[HSE06 ΔSCF on r2SCAN geometries] cubic Cu₂O [Pn3̄m], Hᵢ-Zn_Cu, charge 0, atom: Cu with 2 O at 1.88 to 1.90 Å and 1 H at 1.94 Å, 1.9 Å from the defect (remark: such values missed their lab check, which had only other elements): ΔE_B(Cu 2p) relative to the perfect crystal = -0.46 eV